SiO2 (space group P6222), +2% biaxial strain in the (10-10) plane by r²SCAN → E_strain 7.233 meV/atom, average in-plane normal stress (+ tensile, − compressive) 4.437 GPa